DFT results

formula & theory & remark & migration barrier of the Al vacancy (along [001]) [eV] & migration barrier of the Al vacancy (along [1-30]) [eV] & migration barrier of the Al self-interstitial (along [001]) [eV] & migration barrier of the Al self-interstitial (along [1-30]) [eV] \\
\hline
Al self-diffusion along the Σ5 (310)[001] symmetric tilt boundary in fcc Al & GGA-PBEsol & the same calculation in r2SCAN missed its lab check & 0.31 & 0.49 & 0.18 & 0.52 \\